| formula | system | functional | remark | result |
|---|---|---|---|---|
| Ru(0001), with a full layer of H in fcc hollows | O atom (in a molecule with no bond to the surface; bonded to C and Hf; O-C 1.39 Å, O-Hf 1.93 Å; one of 3 alike) of intact adsorbed Hf(OMe)4, coverage 0.99 per nm² | PBEsol ΔSCF on r2SCAN+rVV10 geometries | not checked against measurements; the hole is probably overscreened in this small cell | core-level O 1s binding-energy shift (relative to O bonded to C and Hf in gaseous Hf(OMe)4, after adding the adsorbate-free surface's work function) -0.86 eV |
| TiN(001)/m-HfO2(010)/TiN(001) stack with 3.7 extra O atoms per nm² | O atom (bonded to 1 Si at 1.69 Å and 3 Hf at 2.28 to 2.50 Å; bonded to the added Si; 4.2 Å into the monoclinic HfO2(010) from the electrode's outer plane) at Si on Hf's site (3.6 Å into the monoclinic HfO2(010) from the electrode's outer plane) in a stack | r2SCAN ΔSCF | atoms' shifts narrowly missed their lab check; one small model of the interface; includes a wider rearrangement of the stack | core-level O 1s binding-energy shift (relative to the same atom without the defect) 0.82 eV |